First-principles data

[transition-state theory on optB88-vdW//r2SCAN+rVV10 (no better than guessing on published processes)] bare (001) face of TiSi2 in the C54 structure versus a-SiO2 with an areal OH density of 4.1 nm⁻², initial uptake of MoCl5 after the inhibitor aniline (100 Pa; a layer with a one-molecule gap in each cell wherever it stays), partial pressure of the precursor: 10 Pa (remark: r2SCAN+rVV10 missed its lab check on sticking probabilities; first steps on ideal surfaces, not a film's selectivity; one patch of a glass that a learned potential made; the slab has a lower form; this approach missed its lab check on selectivity; uptake on SiO2 may be too low; uptake on TiSi2(001) is rough): orders of magnitude in uptake-rate ratio, TiSi2(001) over SiO2, at 250 °C = 0.0
[r2SCAN+rVV10] H-adsorbed Ge(100) (θ = 6.3 H/nm², clean starting surface: p(2×2), buckled dimers), reaction H(g) → H(surface), 1.28 nm² supercell (remark: this method missed its lab check on metals): average reaction energy from zero to this coverage = -3.00 eV
[rev-vdW-DF2] RhCl2* → RhCl* + Cl* on Rh(111) precovered with 15.9 Si/nm², supercell area of 1.01 nm²: TS Rh···Cl distance (bond cleavage) = 4.14 angstrom, magnitude of the TS imaginary frequency with the slab atoms held fixed = 67 cm^-1, net Bader charge on the adsorbate in the activated complex = -1.82 e, ΔZPE‡ (forward) = -0.01 eV
[r2SCAN ΔSCF on HSE06 geometries] Al2O3 on In3GaZn2O8 (both amorphous), O atom (bonded to 2 Al at 1.69 to 1.70 Å with an angle of 136°; 3.7 Å from the defect's centre; 1.9 Å into the amorphous Al2O3 from the interface) at an O vacancy (charge +2; 4.2 Å into the amorphous Al2O3 from the interface) in a stack (remark: atoms' shifts narrowly missed their lab check; one small model of the interface; includes a wider rearrangement of the stack; includes this model's interface dipole): O 1s CLS vs. mean BE inside defect-free a-In3GaZn2O8 = -0.02 eV
[r2SCAN] monoclinic hafnium(IV) oxide (space group P21/c), H–F defect pair (H_i–F_O), O site surrounded by 3 Hf atoms averaging 2.08 Å away, m_tot(q = -1) = 1 μB, m_tot(q = -2) = 0 μB, q = -2 not in its ground-state configuration (remark: one charge is never the lowest (negative U); one charge would lose its carrier to a band): total mass-weighted distortion ΔQ (-1/-2) = 2.05 amu^½ Å, maximum atomic displacement between charge states -1 and -2 = 0.14 angstrom
[r2SCAN+rVV10//rev-vdW-DF2] SiClF3(a) → SiF3(a) + Cl(a) on the Si-terminated (110) face of Mo3Si (remark: not checked against measurements): ΔE of reaction with adsorbates at infinite separation = -0.60 eV
[r2SCAN + T-matrix and Boltzmann transport] boron nitride (space group F-43m), interstitial F, charge state +1, free-carrier scattering neglected, defect concentration 1 × 10²⁰ cm⁻³ (remark: this method missed its lab check on dopants that give free carriers; the defect's scattering is probably a little low): avg. phonon-defect scattering rate (ΔIFC only, f = 3 THz) = 0.058 ns⁻¹, avg. phonon-defect scattering rate (ΔIFC only, f = 4 THz) = 0.20 ns⁻¹, avg. phonon-defect scattering rate (ΔIFC only, f = 6 THz) = 1.3 ns⁻¹, avg. phonon-defect scattering rate (ΔIFC only, f = 8 THz) = 7.8 ns⁻¹, avg. phonon-defect scattering rate (ΔIFC only, f = 12 THz) = 91 ns⁻¹, avg. phonon-defect scattering rate (ΔIFC only, f = 16 THz) = 94 ns⁻¹
[transition-state theory on optB88-vdW//r2SCAN+rVV10] bare W(110), reaction Mo(CO)6 → Mo(CO)6* (between the inhibitors) at a full inhibitor layer of ethanol (bound by EtOH → C2H5O* + ½ H2; 6.7 per nm²), 1.48 nm² cell, gas at 10 Pa (remark: not checked against measurements; from a constrained structure, not a true saddle; the inhibitors move aside, over an unknown barrier; the top may be a constrained point on the way into the layer; with estimated vibrations): Arrhenius activation energy Ea with the adsorbed state as initial state, T = 250 °C = 2.78 eV, log10 of the forward rate constant from the adsorbed state (s⁻¹) at 250 °C = -16.4, log10 of the rate constant of the reverse reaction in s⁻¹ at 250 °C = -17.3, log10 of the reactive uptake coefficient at 250 °C = -28.7
[r2SCAN + Boltzmann transport] fcc Ir(110) surface covered by a thin IrO2 layer quenched from the melt, layer loading 43 atoms per square nanometre, mean of 2 model structures, 125 Å² cell in plane (remark: this method missed its lab check; a learned potential made the layer): surface diffuseness 1 − p (0 = fully specular) = 0.844, current-direction-averaged slope of film resistivity versus inverse thickness per surface, thick-film limit = 5.89 μΩ cm nm, Δρ·d per surface, thick-film limit, I ∥ [1-10] = 4.78 μΩ cm nm, Δρ·d per surface, thick-film limit, I ∥ [001] = 7.01 μΩ cm nm
[r2SCAN-D4//ωB97X-D3(BJ)] the gas-phase dissociative ionization e⁻ + HOBr → BrO + H⁺ + 2 e⁻ (remark: not checked against measurements): Eth (thermochemical, 0 K) = 17.48 eV
[r2SCAN+rVV10//rev-vdW-DF2] dissociation of adsorbed AlH3(N(CH3)3) into adsorbed AlH3 and adsorbed N(CH3)3 on Co(0001) (remark: this method puts whole depositions too far uphill): ΔE of reaction with adsorbates at infinite separation = 0.85 eV
[r2SCAN with half a core hole] amorphous In-Ga-Zn oxide (In:Ga:Zn = 1:3:2), O atom (neighbours Ga at 1.84 Å (which has 4 O), Ga at 1.93 Å (5 O), Zn at 2.04 Å (5 O)), defect-free, quenched sample 1, 1 eV broadening, energy scale calibrated to ZnO's measured peak (remark: such values missed their lab check; a learned potential made the glass): O K-edge onset energy (σ = 0.25 Mb) = 531.94 eV, center of gravity of the O K-edge absorption from 528 to 548 eV = 539.23 eV, energy of the 1st of 6 peaks in the oxygen K-edge X-ray absorption spectrum = 533.9 eV, energy of the 2nd of 6 peaks in the O K-edge XANES = 535.8 eV, O K-edge absorption peak energy (3rd of 6 peaks) = 537.5 eV, position of the 4th of 6 absorption peaks at the O K edge = 539.6 eV
[HSE06-D3(BJ)//r2SCAN+rVV10] adsorbate-free amorphous InGaZnO4, reaction HfCl3* → HfCl2* + Cl* (further dissociation; following HfCl4 → HfCl3* + Cl*; the grafted Hf is bonded to three O of the surface), cell area 1.16 nm² (remark: not checked against measurements; one patch of a glass that a learned potential made; other bonds change too): Ea = 0.27 eV, backward energy barrier = 0.01 eV
[r2SCAN] Si substituting for Ni at the Σ7 (321)[-111] symmetric tilt grain boundary in CsCl-type NiAl, substituting for Ni 0.5 Å from the boundary plane, one solute atom per 0.92 nm² (remark: not checked against measurements): bulk-to-segregation-site energy difference for the solute, substitutional in bulk NiAl as reference (negative = exothermic segregation) = -0.69 eV
[r2SCAN] Si-doped Ge (Fd-3m, 3.12 at.% substitutional Si, 1.4×10²¹ cm⁻³), periodically doped with neutral impurities, r2SCAN cell parameters from before doping, excluding SOC, CB edge read at the L point (remark: not checked against measurements): host-band free-carrier density normalised to the dopant density = 0.00
[HSE06 on r2SCAN geometries] amorphous In-Ga-Zn oxide (In:Ga:Zn = 1:1:4), O atom (bonded to 1 Ga and 2 Zn; 3.50 Å from the defect) at an O vacancy (charge +2; the missing O was bonded to 1 In and 3 Zn; nearest metals Zn at 1.9 Å, Zn at 2.1 Å, In at 2.2 Å, Zn at 2.5 Å and Zn at 3.6 Å) (remark: such values missed their lab check; a learned potential made the glass): ¹⁷O quadrupole coupling constant (C_Q) = 4.62 MHz
[rev-vdW-DF2] the reaction SiN(C(CH3)(NCH3))(CH3)* → Me-amd* + Si* on Ru(10-11), Me-amd: N,N'-dimethylacetamidinate (remark: not checked against measurements): ΔE of reaction with adsorbates at infinite separation = -0.38 eV
[ωB97M-V//PBE0-D3(BJ)] the gas-phase reaction Cu(hfac)(PMe3) → Cu(hfac) + PMe3, hfac: hexafluoroacetylacetonato (remark: this method missed its lab check): bond dissociation energy at 298 K (as an enthalpy) = 185.9 kJ/mol, ΔG (298 K, 1 bar) = 142 kJ/mol, ΔG (500 K, 1 bar) = 108 kJ/mol, ΔG (700 K, 1 bar) = 75 kJ/mol
[PBEsol on r2SCAN geometries] aluminum(III) oxide, recoiling Al atom, corundum structure, PKA coordinated by 6 O, 190-atom supercell at 0 K, recoil direction [1 -0.12 -0.88 -0.05], 38° from the direction to a bonded neighbor, impact parameter 0.8 Å with the Al atom 2.7 Å ahead, single trajectory, PKA energy 81 eV (remark: not checked against measurements): maximum potential energy along the trajectory relative to the perfect crystal = 52.90 eV
[r2SCAN+rVV10] interstitial F at the coincidence interface of Pnma NiSi(010) with two sheets of graphene, one solute atom per 1.13 nm², matched at 4:21 surface cells, rotated by 12.6°, graphene strained by 2.4% and 1% (remark: the same calculation in r2SCAN missed its lab check; an idealized interface, with no sites tried inside the graphene): change in ideal cleavage energy per impurity atom with the impurity staying on graphene (Rice–Wang, negative if weakening) = 3.68 eV, change in the work of separation per area (solute on the graphene fracture surface) = 0.52 J/m²
[PBE0-D3(BJ)] gas-phase reaction Cr(CO)5(NH3) → Cr(CO)5 + NH3: Cr-N internuclear distance to the outgoing ligand in the undissociated reactant = 2.197 angstrom, total Mayer-Wiberg bond order to the leaving ligand = 0.29, relaxed force constant of the dissociating bond = 106 N/m, atoms-in-molecules (AIM) charge on the leaving ligand in the reactant = 0.12 e, bond snapping energy (electronic, unrelaxed fragments) = 132 kJ/mol
[harmonic transition-state theory on optB88-vdW//rev-vdW-DF2] the reaction Mo((CH3)3CN)2(HN(CH3)2)N* → Mo((CH3)3CN)2N* + HN(CH3)2* on Mo/N-terminated β-Mo2N(001) (remark: the same calculation in rev-vdW-DF2 missed its lab check on barriers; the program warned about an electronic state): log10(k1/s⁻¹), forward step, T = 200 °C = 10.0, log10(k1/s⁻¹), forward step, T = 300 °C = 10.4, log10(k1/s⁻¹), forward step, T = 400 °C = 10.6, lg(k_rev/s⁻¹) at 300 °C, site-normalised, unit coverages = 3.9
[binary-encounter-Bethe (BEB) theory on Hartree-Fock orbitals with an ωB97M-V threshold] gaseous SnH3F, name: fluorotrihydridotin (remark: not checked against measurements): σ_ion (total, electron impact, 100 eV) = 5.53 Å², σ_ion (total, electron impact, 200 eV) = 4.41 Å², σ_ion (total, electron impact, 500 eV) = 2.62 Å², σ_ion (total, electron impact, 1000 eV) = 1.59 Å²
[rev-vdW-DF2//r2SCAN+rVV10] a-TiO2 with an OH site density of 4.1 sites/nm², tetrakis(dimethylamido)hafnium adsorbed on a full inhibitor layer of ethanol (bound by EtOH + OH* → C2H5O* + H2O; 4.1 per nm²), surface cell area 1.46 nm² (remark: not checked against measurements; one patch of a glass that a learned potential made): molecular ΔE_ads (negative for binding) = -1.34 eV